{"compound": "tetragonal Ni3Fe", "space_group": "#139", "system": "+1.5% uniaxial strain along [110], other dimensions held", "method": "MACE-MPA-0 (machine-learned potential)", "ΔE vs. the undeformed cell [meV atom⁻¹]": 2.674, "uniaxial stress σ (positive in tension) [GPa]": 4.978}